Compound & Symmetry & System & Method & Remark & Result \\
\hline
V-substituted 2H-MoS$_{2}$ (P63/mmc, 12.5% of the Mo sublattice, 2.3×10²¹ dopants/cm³) & - & layered bulk, periodic dopants (q = 0), undoped r2SCAN+rVV10 cell, w/o SOC & LAK on r2SCAN+rVV10 geometries & not checked against measurements & average energy of the resonant V d level in the conduction band (VBM = 0) 1.67 eV; lowest energy of the vanadium d level in the conduction band, referenced to the top of the valence band 1.00 eV; top of the V-derived d level resonant in the conduction band, referenced to E$_{v}$ 2.30 eV; electron filling of the vanadium d level resonant with the conduction band 0.0 %; degree of localisation on V of the V d level in the conduction band 39 % \\
amorphous In-Ga-Zn oxide (In:Ga:Zn = 2:3:1) & - & O atom (bonded to 1 In and 2 Ga; 3.87 Å from the defect) at interstitial H (charge -1; as a hydroxyl; nearest metals Zn at 2.4 Å, In at 2.5 Å, In at 2.5 Å, In at 2.6 Å and In at 2.9 Å) & LAK on r2SCAN geometries & such values missed their lab check; a learned potential made the glass; metals trap two of the electrons, and in HSE06 such forms are almost never as stable as charge +1; includes a lasting rearrangement of the glass & ¹⁷O QCC (C_Q) 5.22 MHz \\
slab model of the tetragonal HfO$_{2}$ (110) surface (P42/nmc, free-standing, 4 cation layers) & - & reference cell for hkl: 3.6 × 3.6 × 5.2 Å, adsorbate loading per face: 2 H$_{2}$O per 26 Å² & one-shot HSE06 on r2SCAN+rVV10 orbitals and geometries & this method missed its lab check; sensitive to the arrangement of H; the k-mesh can miss a band edge & ionisation energy I from bulk E$_{v}$ (mean of top and bottom faces) 6.54 eV \\
a-HfO$_{2}$-coated a-InGaZnO$_{4}$ & - & model's 13 Zn atoms bonded to four O in the amorphous InGaZnO4 in a stack & PBEsol on HSE06 geometries & atoms' shifts narrowly missed their lab check; one small model of the interface & mean initial-state Zn 2p binding energy shift relative to the average in the amorphous InGaZnO$_{4}$ interior -0.10 eV; min. initial-state Zn 2p CLS (vs. a-InGaZnO$_{4}$ interior average) -0.72 eV; max. initial-state Zn 2p BE shift (vs. mean BE inside the a-InGaZnO$_{4}$) 0.57 eV \\
reduced-density amorphous InGaZnO$_{4}$ (ρ = 5.24 g cm⁻³) & - & O atom (neighbours Ga at 1.89 Å (which has 4 O), Ga at 2.00 Å (3 O), In at 2.16 Å (5 O); 2.86 Å from the defect) at an O vacancy (charge 0; the missing O was bonded to 1 Ga and 2 Zn; nearest metals Ga at 1.4 Å, Zn at 1.6 Å, Zn at 2.4 Å, Zn at 3.2 Å and In at 3.5 Å) & r2SCAN with half a core hole & such values missed their lab check; a learned potential made the glass & defect-induced shift of the same atom's O K-edge onset -0.82 eV; O K-edge absorption centroid shift relative to the same atom without the defect -0.20 eV \\
cubic indium arsenide & #216 & substitutional platinum on the indium site & r2SCAN+rVV10 & the spin is unsure & number of unpaired electrons (q = +1) 0.0; number of unpaired electrons (q = 0) 1; local magnetic moment on the Pt atom in charge state 0, within its PAW sphere 0.30 μB \\
Ta in place of Hf at the 180° domain wall on (010) in polar orthorhombic (Pca21) HfO2 & - & with the tetragonal pattern reversed and the polar layers in register, which is locally Pbca, charge +1, defect at (0, 0, 0) of the non-polar parent's cell, one defect per 53 Å² of wall, wall moving with oxygen crossing the cation plane & LDA on r2SCAN+rVV10 geometries & not checked against measurements; uncorrected for its images' field, which can attract the wall & energy barrier for the domain wall to step through the defect in the easier direction 0.946 eV; activation energy for the domain wall to step through the defect (harder direction) 0.963 eV; E$_{a}$ for domain-wall motion past the defect (overall, easy direction) 0.977 eV; overall migration barrier of the domain wall past the defect in the harder direction 0.977 eV \\
free pair of neutral carbon and ruthenium atoms & - & for the lowest-energy unrestricted determinant found & scalar-relativistic r2SCAN & - & ⟨S^2⟩ at 0.15 Å separation 2.00; ⟨S^2⟩ at 0.2 Å separation 0.00; ⟨S^2⟩ at 0.25 Å separation 0.00; ⟨S^2⟩ at 0.3 Å separation 0.00; ⟨S^2⟩ at 0.35 Å separation 0.00; ⟨S^2⟩ at 0.4 Å separation 0.00 \\
a-In–Ga–Zn–O with cation ratio In:Ga:Zn = 3:1:1 & - & In atom (neighbours O at 2.02, 2.11, 2.19 and 2.19 Å; H at 1.91 Å; nearest metal In at 3.04 Å; 1.91 Å from the defect) at interstitial H (charge -1; as H on metal; nearest metals In at 1.9 Å, In at 1.9 Å, Ga at 2.7 Å, Zn at 3.0 Å and Zn at 3.0 Å) & r2SCAN meta-GGA & such values missed their lab check, which had only other elements; a learned potential made the glass; usually not the lowest form at this charge; includes a lasting rearrangement of the glass & ¹¹⁵In quadrupolar coupling constant C_Q -238 MHz; electric field gradient asymmetry parameter 0.72 \\
zinc-blende indium phosphide & #216 & substitutional titanium on the indium site, q = +1, defect density 1×10²⁰ cm⁻³, without phonon-carrier scattering & HSE06 (partly with r2SCAN force constants) + T-matrix and Boltzmann transport & the same calculation in r2SCAN missed its lab check on dopants that give free carriers & average mass-only phonon-defect scattering rate at 0.5 THz 0.015 ns⁻¹; average mass-only phonon-defect scattering rate at 1 THz 0.28 ns⁻¹; average mass-only phonon-defect scattering rate at 1.5 THz 1.9 ns⁻¹; average mass-only phonon-defect scattering rate at 2 THz 10 ns⁻¹; average mass-only phonon-defect scattering rate at 3 THz 61 ns⁻¹ \\
Si(001)–SiO$_{2}$ interface model 2 & - & Si atom (bonded to 4 Si at 2.35 to 2.51 Å; 4.2 Å from the defect's centre; 6.7 Å into the Si from the interface) at interstitial H (charge -1; 9.1 Å into the Si from the interface) in a stack & HSE06 hybrid DFT & one small model of the interface & ground-state Si partial charge from intrinsic atomic orbitals -0.12 e \\
CoSi & P213 & randomly placed Si atoms on Co sites, 6.2 per 100 lattice sites, or 12% of the Co sites & DFT (PBEsol) & not fully relaxed & typical d$_{NN}$(Co–Co) 2.67 Å; typical shortest Co–Si distance for each Co atom 2.28 Å; typical d$_{NN}$(Si–Si) 2.53 Å \\
gas-phase DEA channel SiH$_{2}$(NH$_{2}$)$_{2}$ + e⁻ → SiH$_{2}$(NH$_{2}$)⁻ + NH$_{2}$ & - & - & r2SCAN-D4//ωB97X-D3(BJ) & not checked against measurements & thermochemical threshold at 0 K 3.44 eV \\
a parallel bilayer of MoSe2 in AbA BcB stacking & - & sites lettered from the bottom, anions in capitals, in an applied vertical field D/ε0, positive upward, atoms held fixed & rev-vdW-DF2 & not checked against measurements & electronic polarizability per area α$_{⊥}$/ε_0 (from the slope of the potential step versus applied field) 11.38 Å \\
sinoite (disilicon dinitride oxide) & - & oxygen–silicon divacancy, charge -3, spin 1/2, about C1 symmetry, nucleus: N with 3 Si at 1.72 to 1.75 Å, 1.75 Å from the atom with the most spin & HSE06 hybrid DFT & - & isotropic hyperfine parameter A$_{iso}$ of ¹⁴N 32.2 MHz; axial part b of the ¹⁴N hyperfine interaction (A∥ = a$_{iso}$ + 2b) 3.06 MHz; e²Qq/h (¹⁴N) -2.30 MHz; asymmetry parameter η 0.14; ∫(ρ↑ − ρ↓) dV over the atom's Voronoi cell 0.064 electrons; l = 0 projected spin population in the atom's PAW sphere 0.011 electrons \\
amorphous Si$_{3}$N$_{4}$ with surface densities of 4.3 NH$_{2}$ and 4.3 NH per nm² & - & reaction N-H* + MoO2Cl2 → N-MoO2Cl* + HCl at a full inhibitor layer of butanoic acid (bound by nPrCOOH + NH2* → C4H7O2* + NH3; 4.3 per nm²), less one molecule per cell,, 1.16 nm² of surface per supercell & r2SCAN+rVV10 & not checked against measurements; its edge-sharing tetrahedra may be unusually reactive; one patch of a glass that a learned potential made; the slab has a lower form & transition-state energy referenced to the reactants at infinite separation 0.54 eV; reaction barrier from the adsorbed state 1.40 eV; reaction energy before product desorption, relative to the separated reactants 0.27 eV; overall energy change of reaction from isolated reactants to isolated products 0.51 eV \\
HCl* + O* → OH* + Cl* step on the Co/Si-terminated (110) facet of CoSi$_{2}$ & - & - & r2SCAN+rVV10//rev-vdW-DF2 & not checked against measurements & reaction energy at infinite separation of the adsorbed species -0.65 eV \\
the gas-phase ion-pair formation e⁻ + ZnMeF → ZnF⁻ + CH3⁺ + e⁻ & - & - & r2SCAN-D4//ωB97X-D3(BJ) & not checked against measurements & thermochemical threshold at 0 K 11.35 eV \\
L21 Ni$_{2}$ScAl & - & r2SCAN-optimized geometry & LAK & - & ρ₀λ figure of merit in the constant-mean-free-path approximation 9.06 ×10⁻¹⁶ Ω m² \\
Ta$_{2}$AlC & #194 & neutral vacant aluminum site & optB86b-vdW on r2SCAN geometries & not checked against measurements & E$_{f}$ (bulk Al reference) 2.91 eV \\
amorphous In-Ga oxide (In:Ga = 1:1) & - & O atom (neighbours Ga at 1.88 Å (which has 4 O), In at 2.03 Å (4 O), In at 2.19 Å (5 O); 2.25 Å from the defect) at an O vacancy (charge +1; the missing O was bonded to 3 In and 1 Ga; nearest metals In at 1.9 Å, In at 2.1 Å, Ga at 2.4 Å, In at 2.6 Å and In at 3.8 Å) & HSE06 on r2SCAN geometries & not checked against measurements; a learned potential made the glass; this form is never the stable one in HSE06 & ¹⁷O isotropic hyperfine coupling constant -54.5 MHz; ¹⁷O hyperfine principal value (smallest in magnitude) -45.3 MHz; principal ¹⁷O hyperfine coupling constant of intermediate magnitude -45.5 MHz; ¹⁷O hyperfine coupling A$_{zz}$ (largest-magnitude principal value) -72.6 MHz \\
gas-phase ion-pair formation e⁻ + Cu(acac)(SMe2) → Cu(acac)⁻ + Me2S⁺ + e⁻ & - & acac: acetylacetonato & B2GP-PLYP-D3(BJ)//ωB97X-D3(BJ) & not checked against measurements & thermochemical threshold at 0 K 9.64 eV \\
Si-doped monoclinic HfO$_{2}$ (P21/c) with 9.38% of cation sites substituted & - & 0 GPa, Hf$_{29}$Si$_{3}$O$_{64}$ quasirandom supercell, single configuration & DFT-LDA & not checked against measurements & shortest cell edge in the pseudocubic setting 5.010 Å; intermediate-length cell edge in the pseudocubic setting 5.046 Å; largest pseudocubic lattice parameter 5.265 Å \\
an isolated pair of neutral He atoms & - & lowest electronic state found, relative to the separate atoms & scalar-relativistic CCSD(T) & the same calculation in r2SCAN missed its lab check on noble gases' repulsion below 80 eV & interaction potential at an internuclear distance of 0.05 Å 923.4 eV; interaction potential at an internuclear distance of 0.07 Å 602.9 eV; interaction potential at an internuclear distance of 0.1 Å 370.1 eV; interaction potential at an internuclear distance of 0.125 Å 266.8 eV; interaction potential at an internuclear distance of 0.15 Å 201.6 eV; interaction potential at an internuclear distance of 0.2 Å 127.1 eV \\
SiClOCH$_{3}$ adsorbed on the Si-terminated TaSi$_{2}$(10$\bar{1}$2) surface & - & - & rev-vdW-DF2 & - & smallest bond length between O of the adsorbate and Si of the surface 1.83 Å; smallest bond length between Si of the adsorbate and Ta of the surface 2.52 Å; d$_{min}$(Si_ads-Si_surf) 2.74 Å; longest C-H bond length in the adsorbate 1.10 Å; carbon–oxygen bond length in the adsorbate 1.46 Å; oxygen–silicon bond length in the adsorbate 1.88 Å \\
Al at the (11$\bar{2}$4)[1$\bar{1}$00] symmetric tilt grain boundary in hcp Ru & - & substitutional solute on the Ru site, 3.1 atoms nm⁻² & r2SCAN meta-GGA & - & minimum Al-Ru distance 2.36 Å; net Bader charge of the Al solute atom 2.00 e; solute-induced expansion normal to the boundary (relative to the clean boundary) -0.01 Å \\
Ti-doped monoclinic HfO$_{2}$ (P21/c) with 6.25% of cation sites substituted & - & in-plane lattice fixed to the polar phase's (111) plane at -3% biaxial strain, most stable orientation of this phase, one Hf$_{30}$Ti$_{2}$O$_{64}$ special quasirandom structure & r2SCAN+rVV10 & not checked against measurements; the monoclinic phase is strongly distorted & shortest cell edge in the pseudocubic setting 4.996 Å; intermediate-length cell edge in the pseudocubic setting 5.111 Å; largest pseudocubic lattice parameter 5.315 Å \\
Pt2B & P63/mmc & r2SCAN structure & PBEsol + Boltzmann transport with a constant mean free path & the same calculation in r2SCAN missed its lab check; the lattice has imaginary phonons at 295 K in one or more functionals & apparent carrier density 1/(e·abs(⟨R$_{H}$⟩)) at 295 K 5.61 ×10²² cm⁻³; 295 K Hall mobility per nm of MFP 1.31 cm²/(V s) \\
the gas-phase reaction Ir(iPr-amd)3 → Ir(iPr-amd)2 + iPr-amd & - & iPr-amd: N,N'-diisopropylacetamidinato & a collision-limit estimate on ωB97M(2)//PBE0-D3(BJ) & not checked against measurements & upper bound on log10(k∞/s⁻¹) at 200 °C -12.7; upper bound on log10(k∞/s⁻¹) at 300 °C -6.5; upper bound on log10(k∞/s⁻¹) at 400 °C -2.1 \\
W segregant at the Σ11 (113)[1$\bar{1}$0] STGB in fcc Cu & - & Γ = 1/0.85 atoms/nm² & r2SCAN meta-GGA & this method missed its lab check & energy change on moving the solute from a substitutional site in bulk Cu to the most stable segregation site -0.19 eV \\
free pair of neutral lutetium and bismuth atoms & - & ΔE = E$_{pair}$ − ΣE_atom, lowest electronic state identified & scalar-relativistic Hartree-Fock & not checked against measurements; lacks spin-orbit coupling, which matters here & interaction potential at an internuclear distance of 1.2 Å 150.0 eV; interaction potential at an internuclear distance of 1.3 Å 101.6 eV; interaction potential at an internuclear distance of 1.4 Å 69.51 eV; interaction potential at an internuclear distance of 1.5 Å 47.89 eV; interaction potential at an internuclear distance of 1.6 Å 33.02 eV; interaction potential at an internuclear distance of 1.8 Å 15.79 eV \\
dissociation of Nb(cyclo[CCHCHCHCH])* into Nb* and cyclo[CCHCHCHCH]* on the Si-terminated NbSi$_{2}$(10$\bar{1}$2) surface & - & - & r2SCAN+rVV10//rev-vdW-DF2 & the same calculation in rev-vdW-DF2 missed its lab check; the surface itself rearranges; a much lower path may exist; DFT didn't follow the whole path; the saddle is mainly another motion than the bond's breaking & E$_{a}$ from the adsorbed reactant 2.89 eV \\